{"formula": "rhombohedral Bi2AsSe", "sg": "R-3m", "xc": "r2SCAN+rVV10", "formation energy [eV/atom]": -0.1}
{"formula": "tetragonal K2VPN4", "sg": "I-4", "xc": "r²SCAN", "field gradient Vzz (N) [×10²¹ V/m²]": 2.35, "field gradient's asymmetry (N)": 0.23, "quadrupole coupling size (N) [MHz]": 1.16, "highest NQR line (N) [MHz]": 0.936}
{"formula": "orthorhombic NiMnO2(OH)", "sg": "Cmc21", "xc": "r2SCAN+U", "elastic constant (C11) [GPa]": 337, "elastic constant (C12) [GPa]": 86.6, "elastic constant (C13) [GPa]": 79.9, "elastic constant (C22) [GPa]": 281, "elastic constant (C23) [GPa]": 94.3, "elastic constant (C33) [GPa]": 201}
{"formula": "orthorhombic thallium cadmium zirconium fluoride (TlCdZrF7)", "sg": "Cmcm", "xc": "r²SCAN", "mean Bader charge (Tl) [e]": 0.92, "mean Bader charge (Cd) [e]": 1.56, "mean Bader charge (Zr) [e]": 2.88, "mean Bader charge (F) [e]": -0.77}
{"formula": "monoclinic barium zinc oxide (Ba2ZnO3)", "sg": "C2/c", "xc": "r²SCAN", "electron density of states mass [m_e]": 0.42, "effective density of conduction states at 300 K [per cm³]": 6.8e+18, "distance to the next conduction band [eV]": 0.99, "hole mass [m_e]": 5.8, "hole density of states mass [m_e]": 12, "effective density of valence states at 300 K [per cm³]": 1e+21}
{"formula": "tetragonal Sc3Ir2Ag intermetallic", "sg": "P4/mmm", "xc": "r²SCAN", "calculated band gap with spin-orbit coupling [eV]": 0.00}
{"formula": "monoclinic Sr7Ni intermetallic", "sg": "C2/c", "xc": "r²SCAN", "nearest neighbours (Sr–Ni) [Å]": 2.95, "nearest neighbours (Sr–Sr) [Å]": 4.14}
{"formula": "triclinic zinc cobalt oxide (Zn2Co3O8)", "sg": "P-1", "xc": "r2SCAN+U shifted to the HSE06 gap", "calculated onset above band gap [eV]": 0.02, "onset of direct absorption at 10 per μm [eV]": 2.45, "direct absorption at 589 nm [per μm]": 0.00, "efficiency of an ideal solar cell 0.5 μm thick by direct absorption [%]": 18.7}
{"formula": "orthorhombic La5ScZn6 intermetallic", "sg": "Immm", "xc": "r²SCAN", "reflectance (450 nm) [%]": 60, "reflectance (550 nm) [%]": 61, "reflectance (633 nm) [%]": 59, "reflectance (650 nm) [%]": 58}
{"formula": "orthorhombic magnesium tin bromide (MgSn3Br8)", "sg": "C222", "xc": "HSE06", "calculated least direct gap [eV]": 1.80, "calculated band gap with spin-orbit coupling [eV]": 1.64, "calculated least direct gap with spin-orbit coupling [eV]": 1.65}
{"formula": "orthorhombic La2AuSn3 intermetallic", "sg": "Fmmm", "xc": "r²SCAN", "unscreened plasma energy of free electrons [eV]": 2.70, "least unscreened plasma energy over polarisations [eV]": 2.30, "lowest plasmon [eV]": 12.38, "plasmonic quality −ε1/ε2 at 633 nm": 0.07, "sunlight absorbed by an opaque piece [%]": 46, "daylight through a 10 nm film [%]": 29}
{"formula": "tetragonal FeIrPt6 intermetallic", "sg": "I4/mmm", "xc": "r²SCAN", "states at Fermi level with spin-orbit coupling [per eV per atom]": 0.69, "cohesive energy with spin-orbit coupling [eV/atom]": 5.37}
{"formula": "monoclinic C7H5ClN2O3", "sg": "P21/c", "xc": "r2SCAN+SOC", "valence spin splitting [meV]": 0.00, "valence spin splitting coefficient α [eV Å]": 0.00, "conduction spin splitting [meV]": 0.00, "conduction spin splitting coefficient α [eV Å]": 0.00}
{"formula": "orthorhombic manganese chromium oxide (MnCr3O8)", "sg": "Cmc21", "xc": "r2SCAN+U", "mean Bader charge (Mn) [e]": 2.02, "mean Bader charge (Cr) [e]": 2.05, "mean Bader charge (O) [e]": -1.02}
{"formula": "CsC10", "sg": "Im-3", "xc": "r²SCAN", "gap slope with pressure [meV/GPa]": -34.8, "calculated gap slope with log volume [eV]": 1.05, "calculated least direct gap slope with log volume [eV]": 1.06, "hydrostatic bulk modulus [GPa]": 30.3}
{"formula": "orthorhombic Ba2AsS3Br", "sg": "Pnma", "xc": "r2SCAN+rVV10", "nearest neighbours (As–S) [Å]": 2.24, "nearest neighbours (Ba–S) [Å]": 3.15, "nearest neighbours (Ba–Br) [Å]": 3.26}
{"formula": "trigonal HfTi3As2P2", "sg": "P3m1", "xc": "r²SCAN", "elastic constant (C11) [GPa]": 223, "elastic constant (C12) [GPa]": 82.6, "elastic constant (C13) [GPa]": 95.6, "elastic constant (C33) [GPa]": 247, "elastic constant (C44) [GPa]": 131, "elastic constant (C14) [GPa]": -3.8}
{"formula": "cubic sodium silver barium fluoride (Na4Ag3BaF12)", "sg": "Im-3", "xc": "r²SCAN", "nearest neighbours (Ag–F) [Å]": 2.09, "nearest neighbours (Na–F) [Å]": 2.22, "nearest neighbours (Ba–F) [Å]": 2.87}
{"formula": "orthorhombic lithium metatantalate", "sg": "Cmcm", "xc": "r²SCAN", "density [g/cm³]": 7.24, "observed": "LiTaO3 (trigonal, R3c): density 7.45 g/cm³ (single crystal, 298 K)"}
{"formula": "orthorhombic CaLa5Au6 intermetallic", "sg": "Immm", "xc": "r²SCAN", "formation energy [eV/atom]": -0.8}
{"formula": "orthorhombic V5Mo intermetallic", "sg": "Cmmm", "xc": "r²SCAN", "nearest neighbours (V–V) [Å]": 2.56, "nearest neighbours (V–Mo) [Å]": 2.61}
{"formula": "monoclinic C5H10Cl2O2", "sg": "Cc", "xc": "r2SCAN+rVV10", "energy above hull [meV/atom]": 173, "cohesive energy [eV/atom]": 4.10, "density [g/cm³]": 1.59}
{"formula": "tetragonal gallium vanadium molybdenum oxide (GaVMoO6)", "sg": "P42nm", "xc": "r2SCAN+U", "quadrupole coupling size (V) [MHz]": 5.53, "highest NQR line (V) [MHz]": 1.17, "field gradient Vzz (Mo) [×10²¹ V/m²]": -4.34, "field gradient's asymmetry (Mo)": 0.13, "quadrupole coupling size (Mo) [MHz]": 2.31, "highest NQR line (Mo) [MHz]": 0.690}
{"formula": "Ba2LaCu5S6", "sg": "C2/m", "xc": "r²SCAN", "nearest neighbours (Cu–S) [Å]": 2.18, "nearest neighbours (La–S) [Å]": 2.84, "nearest neighbours (Ba–S) [Å]": 3.21}